DFT results

Ag<sub>3</sub>Ca<sub>2</sub>InZn<sub>4</sub> (P-4m2, tetragonal) by r²SCAN -> width of the hyperbolic frequency range 0.00 eV, average interband ε₂ between 800 and 2500 nm 41
K3NpSn2Te6 (C2/m) by r2SCAN+rVV10 -> NN Np–Te separation 3.05 Å, NN Sn–Te separation 3.13 Å, NN K–Te separation 3.49 Å
CGa<sub>2</sub>NTa<sub>4</sub> (P-3m1, trigonal) by r²SCAN -> NN Ta–C separation 2.16 Å, NN Ta–N separation 2.21 Å, NN Ta–Ga separation 2.79 Å
As<sub>4</sub>Au<sub>4</sub>Ba<sub>3</sub> (C2/m, monoclinic) by r2SCAN+rVV10 -> mean Ba Bader volume 26.2 Å³, mean Au Bader volume 25.5 Å³, mean As Bader volume 24.5 Å³